TASK run on Si_Ga defect near the interface of Si3N4 with the polar faces of Al0.25Ga0.75N, 3.2 Å from interface 1 on the Al0.25Ga0.75N side, metal-face Al0.25Ga0.75N(0001) in contact with Si3N4 (remark: one site in one model; shallow levels aren't counted) finished: most stable defect charge state with the Fermi energy at the valence-band maximum of Al0.25Ga0.75N = 1 e, stable defect charge state at EF = EC of Al0.25Ga0.75N = -1 e